Computed values

* WMoSTe3 in P3m1, +3.6% shear strain between [11-20] and [0001]: rVV10 lowest optical phonon at the zone centre (negative if imaginary) 19.64 cm⁻¹
* TiTaCo2 in P4/mmm: EAM (force field) lowest optical phonon at the zone centre (negative if imaginary) 138.8 cm⁻¹